At the DFT-PBEsol level, MgBe5B4O12 (P2/m) shows a hole mass (harmonic mean over directions) of 1.808 m_e.
At the r2SCAN+D3(BJ) level, ZnScGaO4 (Imma) shows a hole mass (harmonic mean over directions) of 1.330 m_e, a shear modulus (Hill average) of 78.39 GPa, a Young's modulus (Hill average) of 205.4 GPa, a highest zone-centre vibration of the computed cell of 678.8 cm⁻¹, an energy of mixing from ZnGa2O4 and ZnSc2O4 in the Fd-3m structure of 33.92 meV/atom and a Poisson's ratio (Hill average) of 0.310.